Computed values

When tetragonal FeSr2O2F2 in I4/mmm (under uniaxial strain of -1.2% in the [110] direction) is calculated with TM, the density of states within about 0.2 eV of the Fermi level is 0.222 states/eV per atom, the spin polarisation near the Fermi level is -70.86 % and the largest spin moment on one atom is 3.153 μB.
We ran DFT (PBEsol) on orthorhombic Hg2Mg2STe3 in Pmm2 and found that its electron effective mass is 0.07 electron masses.
When Ga2Al4P3As3 in Pmm2 is calculated with DFT-LDA, the hole mass (harmonic mean over directions) is 0.254 m_e.
When Ta5Nb3Se4 in I4mm is calculated with rVV10, the density of states within about 0.4 eV of the Fermi level is 0.616 states/eV per atom, the shear modulus (Hill average) is 43.58 GPa, the Young's modulus (Hill average) is 109.9 GPa, the highest zone-centre vibration of the computed cell is 226.0 cm⁻¹, the energy of mixing from Ta2Se and Nb2Se in the P4/nmm structure is -27.53 meV/atom and the Poisson's ratio (Hill average) is 0.261.
We ran HSE06 hybrid DFT on Ba2SnOS3 in Immm and found that its formation energy is -1.72 eV per atom.
When tetragonal BaCsP in P4/nmm is calculated with PET-OMat-S+D3(BJ) (machine-learned potential), the formation energy is -0.67 eV per atom.
When CoPtSe4 in P2/m (-3% uniaxial strain along [010]) is calculated with r2SCAN+rVV10, the longest distance from Co to its first shell of neighbours is 2.370 Å and the mean transverse strain is 1.100 %.
We ran DFT (PBEsol) on rhombohedral Ga3WHf2 in R-3m (keeping the Hf2WAl3 lattice) (remark: without LO-TO splitting) and found that its highest zone-center phonon is 311 cm⁻¹.
We ran DFT (PBEsol) on orthorhombic TiZnCu2S2Se2 in Fmm2 and found that its calculated smallest direct gap is 0.606 eV.
We ran r2SCAN meta-GGA on stannite-type CdCu2SiTe4 (+2% isotropic strain within the (110) plane) and found that its energy relative to the unstrained cell is 6.778 meV/atom and its mean in-plane stress, positive in tension is 1.905 GPa.
When rhombohedral RbB2NbO6 in R-3 is calculated with N12, the static dielectric constant is 12.5.
When Ag8CuNi in Cmmm (-3% biaxial strain in the (001) plane) is calculated with EAM (force field), the lowest optical phonon at the zone centre (negative if imaginary) is 64.42 cm⁻¹.